Simulation summary

According to r2SCAN+rVV10, monoclinic AgHgSe (C2/m) has a distance to the next valence band of 0.78 eV. According to r2SCAN+rVV10, monoclinic C7H4BrNO3 (P21/c) has a distance to the next valence band of 0.00 eV. According to r2SCAN, Cs2TlIn3F12 (R-3m) has a distance to the next valence band of 1.38 eV. According to r2SCAN, trigonal RaCoIO6 (P312) has a distance to the next valence band of 0.04 eV. At the r2SCAN level, rhombohedral Ba2CaV2O8 (R-3m) shows a distance to the next valence band of 0.00 eV. According to r2SCAN, monoclinic ZnNbO3F (C2/m) has a distance to the next valence band of 0.37 eV. According to r2SCAN+rVV10, rhombohedral Sr4N2AtBr (R-3m) has a distance to the next valence band of 0.00 eV. At the r2SCAN+rVV10 level, Ge5Te4S (Imm2) shows a distance to the next valence band of 0.27 eV. According to r2SCAN+rVV10, orthorhombic CsAu2SbSe4 (I222) has a distance to the next valence band of 0.39 eV. At the r2SCAN+U level, Mg2NiO4 (Imma) shows a distance to the next valence band of 0.11 eV. According to r2SCAN, orthorhombic Cd2PaNpO8 (Cmmm) has a distance to the next valence band of 0.15 eV. At the r2SCAN+rVV10 level, rhombohedral HgGa4As4Se (R3m) shows a distance to the next valence band of 0.00 eV. According to r2SCAN, monoclinic Ca2ZnAsP (P21/m) has a distance to the next valence band of 0.01 eV. According to r2SCAN+rVV10, MgZrSe3 (P21/m) has a distance to the next valence band of 0.06 eV. According to r2SCAN+rVV10, monoclinic C13H17BCl2N2 (Cc) has a distance to the next valence band of 0.00 eV. At the r2SCAN+rVV10 level, orthorhombic CsKS (Pnma) shows a distance to the next valence band of 0.00 eV.